{"compound": "rhombohedral SnNa2GeBr6", "space_group": "No. 146", "method": "r2SCAN", "remark": "doubtful: the cell's symmetry or starting geometry may have kept it from a lower structure", "cell volume per atom [A^3/atom]": 31.1}